[RPBE//rev-vdW-DF2] CH3CH2OH* → CH3CHOH* + H* on Ir(111) precovered with 7.8 CO/nm², A = 1.03 nm² (remark: the layer rearranges into a higher form than its reference, and a lower one may exist): activation barrier for the back reaction starting from separately adsorbed products = 0.72 eV, Ea,app (from the gas-phase reactant) = 2.11 eV, transition-state energy relative to that on the clean surface, both referenced to the gas phase = 1.39 eV
[RPBE//rev-vdW-DF2] reaction SiH3CH3* → CH3* + SiH3* on Si-terminated IrSi(011) (axes b < a < c) precovered with 7.6 Si per nm², A = 1.57 nm² (remark: the surface itself rearranges): activation barrier for the back reaction starting from separately adsorbed products = 2.50 eV, Ea,app (from the gas-phase reactant) = 1.85 eV
[optB88-vdW//rev-vdW-DF2] HCHO* → HCO* + H* on Ru(0001) with 2.9 trimethylenemethane units per nm² preadsorbed, 1.02 nm² cell, tmm: trimethylenemethane (remark: the same calculation in rev-vdW-DF2 missed its lab check on clean surfaces' barriers; an adsorbed state may be short-lived): activation barrier for the back reaction starting from separately adsorbed products = 0.43 eV
[r²SCAN+rVV10//rev-vdW-DF2] surface AlH(CH3)2 splitting into AlH(CH3) and CH3, all adsorbed, on Al/Ir-terminated IrAl(110) precovered with 9.8 F per nm², A = 1.02 nm² (remark: the same calculation in rev-vdW-DF2 missed its lab check on clean surfaces' barriers; the surface itself rearranges; the layer rearranges into a higher form than its reference, and a lower one may exist; an adsorbed state may be short-lived; the layer has a lower arrangement that the search missed; the saddle has no imaginary mode on a rigid slab; the search may have missed a lower arrangement of the layer; may include a further rebuilding of the surface): activation barrier for the back reaction starting from separately adsorbed products = 0.78 eV
[optB88-vdW//rev-vdW-DF2] formation of COOH* and H* from HCOOH* on the Rh(111) slab with Cp preadsorbed at a surface density of 1.9 nm⁻², A = 1.57 nm² (remark: the same calculation in rev-vdW-DF2 missed its lab check on clean surfaces' barriers): activation barrier for the back reaction starting from separately adsorbed products = 1.09 eV
[optB88-vdW//rev-vdW-DF2] the reaction H2* → 2 H* on Si-terminated Mo3Si(110) precovered with 17.7 H per nm², 1.35 nm² cell (remark: the same calculation in rev-vdW-DF2 missed its lab check on clean surfaces' barriers; the layer rearranges into a higher form than its reference, and a lower one may exist; an adsorbed state may be short-lived; the search may have missed a lower arrangement of the layer): activation barrier for the back reaction starting from separately adsorbed products = 0.39 eV
[RPBE//rev-vdW-DF2] CH3OH* → CH3* + OH* on the Mo(110) surface with 1.7 PhEt nm⁻² preadsorbed, 1.75 nm² cell, PhEt: ethylbenzene (remark: the search may have missed a lower arrangement of the layer): activation barrier for the back reaction starting from separately adsorbed products = 2.54 eV, Ea,app (from the gas-phase reactant) = 1.22 eV
[optB88-vdW//rev-vdW-DF2] Si3H8* → SiH3SiH2* + SiH3* on NbSi2(10-12) with Si termination and a N(CH3)2 precoverage of 3.9 per nm², A = 1.53 nm² (remark: the same calculation in rev-vdW-DF2 missed its lab check on clean surfaces' barriers; the surface itself rearranges; the layer rearranges into a higher form than its reference, and a lower one may exist; an adsorbed state may be short-lived; only an estimate, as no saddle converged): activation barrier for the back reaction starting from separately adsorbed products = 1.80 eV
[rev-vdW-DF2] the reaction SiH3CH3* → CH3* + SiH3* on Si-terminated TaSi2(10-12) precovered with 3.9 N(CH3)2 per nm², 1.53 nm² cell (remark: this method missed its lab check on clean surfaces' barriers; the surface itself rearranges; the layer rearranges into a higher form than its reference, and a lower one may exist; only an estimate, as no saddle converged): activation barrier for the back reaction starting from separately adsorbed products = 2.29 eV
[RPBE//rev-vdW-DF2] Si3H8* → SiH3SiHSiH3* + H*, Co/Si-terminated CoSi(100), 3.2 Me-amd nm⁻² precoverage, 1.56 nm² cell, Me-amd: N,N'-dimethylacetamidinate (remark: the layer rearranges into a lower form than its reference; the layer has a lower arrangement that the search missed; the barrier may be far too high, as the path may not begin at the reactant's lowest pose): activation barrier for the back reaction starting from separately adsorbed products = 1.36 eV
[RPBE//rev-vdW-DF2] SiH3Cl* → SiH3* + Cl* over Si-terminated CoSi2(111) in the presence of 3.6 CO per nm², A = 1.12 nm²: activation barrier for the back reaction starting from separately adsorbed products = 1.29 eV, Ea,app (from the gas-phase reactant) = 1.29 eV, transition-state energy relative to that on the clean surface, both referenced to the gas phase = 0.15 eV
[r²SCAN+rVV10//rev-vdW-DF2] Al(CH3)3* → Al(CH3)2* + CH3* on Al3Ta(110) with Al termination and a CH3O precoverage of 8.6 per nm², A = 1.4 nm² (remark: the same calculation in rev-vdW-DF2 missed its lab check on clean surfaces' barriers; the surface itself rearranges; the layer rearranges into a higher form than its reference, and a lower one may exist; an adsorbed state may be short-lived; the layer has a lower arrangement that the search missed; the saddle has no imaginary mode on a rigid slab; getting through the layer probably has a higher barrier): activation barrier for the back reaction starting from separately adsorbed products = 1.71 eV
[optB88-vdW//rev-vdW-DF2] elementary step SiH2Cl2* → SiHCl2* + H* on the Si termination of tetragonal WSi2(112) at 14.5 nm⁻² O precoverage, A = 1.24 nm² (remark: the same calculation in rev-vdW-DF2 missed its lab check on clean surfaces' barriers; the surface itself rearranges; the layer rearranges into a higher form than its reference, and a lower one may exist; an adsorbed state may be short-lived; the layer rearranges into a lower form than its reference; the layer has a lower arrangement that the search missed; the barrier may be too high, as the path starts above the reactants' lowest state; may include a further rebuilding of the surface): activation barrier for the back reaction starting from separately adsorbed products = 2.02 eV
[r²SCAN+rVV10//rev-vdW-DF2] SiH2I2* → SiHI2* + H* over Ni-terminated δ-Ni2Si(100) (axes b < a < c) in the presence of 5.7 Cl per nm², A = 1.05 nm² (remark: the same calculation in rev-vdW-DF2 missed its lab check on clean surfaces' barriers): activation barrier for the back reaction starting from separately adsorbed products = 0.81 eV, Ea,app (from the gas-phase reactant) = -1.64 eV, transition-state energy relative to that on the clean surface, both referenced to the gas phase = 1.12 eV
[r²SCAN+rVV10//rev-vdW-DF2] elementary step H2* → 2 H* on the Al-terminated (110) surface of Al3Ti bearing 11.4 preadsorbed Cl per nm², A = 1.4 nm² (remark: the same calculation in rev-vdW-DF2 missed its lab check on clean surfaces' barriers; the surface itself rearranges; the layer rearranges into a lower form than its reference; an adsorbed state may be short-lived; the layer has a lower arrangement that the search missed; the barrier may be far too high, as the path may not begin at the reactant's lowest pose; may include a further rebuilding of the surface; a lower path may have been missed; DFT didn't follow the whole path): activation barrier for the back reaction starting from separately adsorbed products = 1.38 eV
[RPBE//rev-vdW-DF2] surface reaction SiH2Cl2(ad) → SiHCl2(ad) + H(ad) on the Si termination of C54-TiSi2(111) in the presence of 5.9 preadsorbed I atoms per nm², A = 1.36 nm² (remark: the surface itself rearranges; an adsorbed state may be short-lived; the layer has a lower arrangement that the search missed; counts from the reactant's rearranged layer; the top may be too high, as its layer is in a higher form than the reactant's): activation barrier for the back reaction starting from separately adsorbed products = 0.37 eV
[optB88-vdW//rev-vdW-DF2] reaction SiH3CH3* → CH3* + SiH3* on Si-terminated PtSi(011) (axes b < a < c) precovered with 4.4 PF3 per nm², A = 1.58 nm² (remark: the same calculation in rev-vdW-DF2 missed its lab check on clean surfaces' barriers; the layer rearranges into a lower form than its reference; an adsorbed state may be short-lived; counts from the reactant's rearranged layer; the search may have missed a lower arrangement of the layer): activation barrier for the back reaction starting from separately adsorbed products = 2.39 eV
[rev-vdW-DF2] splitting of surface-bound AlH(CH3)2 into surface-bound Al(CH3)2 and H on the Al/Sc-terminated (111) face of Al3Sc already carrying 8.6 adsorbed bromine atoms per square nanometer, A = 1.16 nm² (remark: this method missed its lab check on clean surfaces' barriers; the layer rearranges into a higher form than its reference, and a lower one may exist; an adsorbed state may be short-lived; the saddle has no imaginary mode on a rigid slab): activation barrier for the back reaction starting from separately adsorbed products = 0.61 eV
[r²SCAN+rVV10//rev-vdW-DF2] reaction Si2H6* → 2 SiH3* on Si-terminated NiSi2(111) precovered with 15.6 Ni per nm², A = 1.15 nm² (remark: the same calculation in rev-vdW-DF2 missed its lab check on clean surfaces' barriers; the surface itself rearranges): activation barrier for the back reaction starting from separately adsorbed products = 1.45 eV, Ea,app (from the gas-phase reactant) = -2.99 eV
[RPBE//rev-vdW-DF2] reaction H2* → 2 H* on Al-terminated γ-TiAl(110) precovered with 4.4 N(CH3)2 per nm², A = 1.37 nm² (remark: the saddle is mainly another motion than the bond's breaking): activation barrier for the back reaction starting from separately adsorbed products = 2.09 eV, Ea,app (from the gas-phase reactant) = 0.89 eV
[RPBE//rev-vdW-DF2] the reaction SiCl* → Cl* + Si* on Ru/Si-terminated CsCl-type RuSi(110) precovered with 6.2 P per nm², 0.97 nm² cell (remark: the surface itself rearranges; the barrier may be too high, as the path starts above the reactants' lowest state): activation barrier for the back reaction starting from separately adsorbed products = 0.00 eV
[RPBE//rev-vdW-DF2] cleavage of CO2* into CO* and O* on CoAl(110) with Al/Co termination and 6.6 preadsorbed CO per nm², A = 0.91 nm² (remark: the layer rearranges into a higher form than its reference, and a lower one may exist): activation barrier for the back reaction starting from separately adsorbed products = 1.74 eV, transition-state energy relative to that on the clean surface, both referenced to the gas phase = 0.57 eV
[optB88-vdW//rev-vdW-DF2] reaction Ni(dmap)2* → Ni(CH3N(CH3)CH2C(CH3)O)(dmap)* + H* on Al/Ni-terminated NiAl(110) precovered with 4.9 Al(CH3) per nm², 1.64 nm² cell, dmap: 1-dimethylamino-2-propoxide (remark: the same calculation in rev-vdW-DF2 missed its lab check on clean surfaces' barriers; close to its periodic image, so may depend on the cell's size; the barrier may be too high, as the path starts above the reactants' lowest state): activation barrier for the back reaction starting from separately adsorbed products = 0.69 eV